compound	symmetry	system	measured	method	remark	result
trigonal In$_2$Ga$_2$SSe$_3$	P3m1, No. 156	-	-	PBE+D3(BJ)	-	harmonic mean of the directional hole effective masses 0.177 m_e
PbHgSTe	R3m	-	-	LDA	doubtful: the gap is so narrow that the bands may be inverted	harmonic mean of the directional hole effective masses 0.283 m_e
tetragonal TiGeO$_4$	P$\bar{4}$2$_1$m, No. 113	on the lattice of HfGeO4	-	PBE+U	-	harmonic mean of the directional hole effective masses 1.719 m_e
Hf3ZrS5Se3	Pm	-	-	GLLB-SC	-	harmonic mean of the directional hole effective masses 0.353 m_e
monoclinic La$_2$LuAlO$_6$	C2/m, No. 12	-3.6% uniaxial strain along [010]	-	PBEsol	doubtful	harmonic mean of the directional hole effective masses 1.234 m_e
rhombohedral ordered Ge$_{0.2}$Si$_{0.8}$	R3m, No. 160	-	-	PBE	-	harmonic mean of the directional hole effective masses 0.193 m_e
rhombohedral LaScB$_2$O$_6$	R$\bar{3}$, No. 148	-1.5% uniaxial strain along [11-20]	-	r2SCAN	doubtful	harmonic mean of the directional hole effective masses 1.873 m_e
Al2S3	Cc	-	-	rev-vdW-DF2	-	harmonic mean of the directional hole effective masses 1.418 m_e
monoclinic ordered Zr$_{0.5}$Ti$_{0.5}$O$_2$	P2/c, No. 13	+2% biaxial strain in the (010) plane	-	BLYP	doubtful	harmonic mean of the directional hole effective masses 1.780 m_e
orthorhombic Sr$_2$Ca$_2$As$_2$O	Cmm2, No. 35	-2% biaxial strain in the (100) plane	-	rev-vdW-DF2	-	harmonic mean of the directional hole effective masses 0.451 m_e
SnZrTiS$_6$	-	atomically thin sheet	-	LDA	-	harmonic mean of the directional hole effective masses 0.225 m_e
monoclinic B$_3$N$_2$P	Cm, No. 8	+2.4% uniaxial strain along [010]	-	LDA	-	harmonic mean of the directional hole effective masses 0.556 m_e
ordered Sb$_2$Se$_{1.5}$Te$_{1.5}$	-	atomically thin sheet, -3% biaxial strain in its plane	-	LDA	-	harmonic mean of the directional hole effective masses 0.197 m_e
Ga2AlN3	P3m1	+2% biaxial strain in the (0001) plane	-	r2SCAN	-	harmonic mean of the directional hole effective masses 0.501 m_e
zincblende gallium(III) arsenide	-	-	hole mass = 0.5 m_e (298 K)	MS2	-	harmonic mean of the directional hole effective masses 0.112 m_e
Sr2ZrHfO6	P4mm	-	-	PBEsol	doubtful	harmonic mean of the directional hole effective masses 1.348 m_e
rhombohedral KLuS$_2$ (potassium lutetium sulfide)	R$\bar{3}$m, No. 166	-	-	vdW-DF	-	harmonic mean of the directional hole effective masses 0.540 m_e
orthorhombic ordered Ga$_{0.6}$Al$_{0.4}$N	Imm2, No. 44	-	-	PBEsol	doubtful	harmonic mean of the directional hole effective masses 0.500 m_e
orthorhombic LiC	Immm, No. 71	-	-	PBEsol+D3(BJ)	-	harmonic mean of the directional hole effective masses 1.596 m_e
triclinic SnGeS$_3$Se	P1, No. 1	+1.5% biaxial strain in the (001) plane	-	rSCAN	doubtful	harmonic mean of the directional hole effective masses 1.080 m_e
Cd4SSeTe2	No. 6	under 1.5 GPa	-	PBE+D3	doubtful	harmonic mean of the directional hole effective masses 0.147 m_e
rhombohedral Pb$_2$ZrTiO$_6$ (lead zirconate titanate 50/50)	R3m, No. 160	+1.6% biaxial strain in the (0001) plane, other dimensions held	-	PBEsol	-	harmonic mean of the directional hole effective masses 0.668 m_e; E$_{strain}$ 6.516 meV per atom; mean in-plane normal stress in the tension-positive convention 5.148 GPa
orthorhombic Pb$_2$GeSiO$_8$	Cmm2, No. 35	-	-	r2SCAN	doubtful: the gap is so narrow that the bands may be inverted	harmonic mean of the directional hole effective masses 1.804 m_e
SnPtS2Se2	-	sheet, +1.6% biaxial strain in its plane	-	PBE	-	harmonic mean of the directional hole effective masses 0.425 m_e; E$_{strain}$ 5.302 meV per atom; avg. in-plane σ$_{2D}$ (tension > 0) 1.386 N/m
In4TeSeS2	-	two-dimensional (2D) nanosheet	-	PBEsol	-	harmonic mean of the directional hole effective masses 0.295 m_e
Cd2BeS2Se	Imm2	-	-	PBE	-	harmonic mean of the directional hole effective masses 0.336 m_e
NaBaZrBiO6	P4/nmm	-	-	PBE	doubtful	harmonic mean of the directional hole effective masses 1.453 m_e
trigonal ordered Zn$_{0.5}$Cd$_{0.5}$Se	P3m1, No. 156	-	-	LDA	-	harmonic mean of the directional hole effective masses 0.156 m_e
monoclinic BeCd$_2$HgS$_4$	Pm, No. 6	-	-	SCAN	-	harmonic mean of the directional hole effective masses 0.374 m_e
MgCdZn4O6	Cm	-1.6% uniaxial strain along [010]	-	PBE	-	harmonic mean of the directional hole effective masses 0.491 m_e; E$_{strain}$ 1.135 meV per atom; longitudinal stress in uniaxial tension (+) or compression (−) -1.751 GPa
BiSbSeTe$_2$	-	atomically thin sheet	-	PBEsol	-	harmonic mean of the directional hole effective masses 0.276 m_e
monoclinic Mg$_2$Zn$_2$Se$_3$Te	Cm, No. 8	-	-	PBEsol+D3(BJ)	-	harmonic mean of the directional hole effective masses 0.319 m_e